DFT (PBEsol) gives the (010) surface of LaY2Ni4Zn2 [C2/m] (6.2 Å film) a specific surface energy of 1.50 J/m2.

DFT (PBEsol) gives a slab cut parallel to the (110) plane of Pd₂Nb (~9 Å thick, outermost Nb replaced by Ti) an average nearest-neighbour interatomic distance of 2.618 angstrom, a z_max − z_min of the atomic positions of 6.896 angstrom and a first-neighbor distance from a substitutional site to the film's host atoms of 2.626 angstrom.

hybrid DFT (HSE06) gives Sn₂Ta [P3₁12] a D(E) averaged from about 0.4 eV below to about 0.4 eV above EF of 0.344 states/eV per atom.

DFT (r2SCAN) predicts that a (010) slab of LaCO [C2/m] (5.9 Å thick film) has a calculated direct band gap of 3.247 eV.

DFT (PBEsol) predicts that Zr at the Hf position (Zr_Hf) (next to 6 N) in Nb₂Hf₂CN₃ [P4/mmm] (sublattice concentration 1/8) has a substitution energy E_sub of -0.11 eV.

hybrid DFT (HSE06) predicts that a (100) slab of SrAs [Immm] (13.7 Å thick film) has an E_vac − E_CBM of 2.52 eV.

DFT (r2SCAN) predicts that a (112̄0) slab of RuLiRbF₆ [P312] (7.9 Å thick film) has an ionization potential (IP) of 6.11 eV.

DFT (PBEsol) predicts that a neutral P-on-In antisite defect (P_In) in Ga₃InP₃As [Amm2] (32 atoms per supercell) has a calculated widest DOS gap near the Fermi level EF of 0.213 eV and a calculated occupied-unoccupied gap of 0.000 eV.

DFT (r2SCAN) gives the (010) surface of Au2Ag3 [Immm] (4.1 Å film) an average nearest-neighbour interatomic distance of 2.850 angstrom, a separation of the film's two opposite outermost atomic planes of 2.390 angstrom and a closest atom–atom distance of 2.841 angstrom.

hybrid DFT (HSE06) gives Ge substituting for Sn in Ta3Sn [Pm-3n] (1 in 8) a D(E) averaged from about 0.4 eV below to about 0.4 eV above EF of 0.747 states/eV per atom.

PBEsol+DMFT gives a (100) slab of CoBa₂B₂O₆ [C2/m] (12.5 Å thick film) (remark: not the ground state) a largest screened d-shell local moment in the paramagnetic phase of 2.907 Bohr magnetons and a max. d-shell μ_inst of 2.924 Bohr magnetons.

vdW-DF-C09 predicts that a (010) slab of TiZr₂N [Immm] (4.1 Å thick film) (remark: doubtful: it includes the strain energy of another functional's geometry) has a specific surface energy of 2.22 J/m2.

optB86b-vdW gives Mo substituting for Ti (next to 6 Al and 6 Ti) in TiAl [Pmma] (1 in 16) a D(E) averaged from about 0.4 eV below to about 0.4 eV above EF of 0.956 states/eV per atom.

PBEsol+DMFT gives a neutral Ca-on-Ni antisite defect (Ca_Ni) in Au₈Ni₄Ca [C2/m] (26 atoms per supercell) a largest screened d-shell local moment in the paramagnetic phase of 0.300 Bohr magnetons and a max. d-shell μ_inst of 1.001 Bohr magnetons.

r2SCAN+rVV10 gives Rh₂₀Cr₃V [Fmm2] a D(E) averaged from about 0.4 eV below to about 0.4 eV above EF of 1.103 states/eV per atom and an energy relative to the composition-weighted average of CrRh₅ and VRh₅ in their P6̄2m forms of -1.551 meV per atom.

hybrid DFT (HSE06) gives Cu3Au-type Ir₃V a D(E) averaged from about 0.4 eV below to about 0.4 eV above EF of 0.357 states/eV per atom.

DFT (PBEsol) gives InNbTi₂ [P4/mmm] a formation energy per atom of -0.19 eV atom⁻¹.

MS2 predicts that D019 Ir₃W has a D(E) averaged from about 0.4 eV below to about 0.4 eV above EF of 0.559 states/eV per atom.

DFT (r2SCAN) predicts that a (110) slab of Pb₂HgBr₄ [C2/m] (4.2 Å thick film) has an average nearest-neighbour interatomic distance of 2.866 angstrom, a separation of the film's two opposite outermost atomic planes of 3.525 angstrom and a closest atom–atom distance of 2.762 angstrom.

DFT (PBEsol) predicts that Ba at the Rb position (Ba_Rb) (next to 3 Bi and 6 K) in Rb₂K₄SbBi [P6̄m2] (sublattice concentration 1/6) (remark: doubtful: the moment doesn't fit the electron count, so bands are partly filled on this k-mesh) has a total spin moment per cell of 0.750 Bohr magnetons and a maximum site-projected spin moment of 0.033 Bohr magnetons.

DFT (PBEsol) predicts that a neutral interstitial H atom (Hᵢ) in In₂NP [P3m1] (vs. pure elements, 36 atoms/cell) (remark: doubtful) has a formation energy E_f of -0.36 eV.

r2SCAN-L gives Ta substituting for Nb in NbPt5Pd2 [I4/mmm] (1 in 5) a substitution energy E_sub of -0.22 eV.

hybrid DFT (HSE06) gives a (001) slab of europium(II) iodide [Pnma] (8.2 Å thick film) an ionization potential (IP) of 5.49 eV.

hybrid DFT (HSE06) gives FeRuP₂ [Pmc2₁] a magnetic moment of 0.23 Bohr magnetons per atom.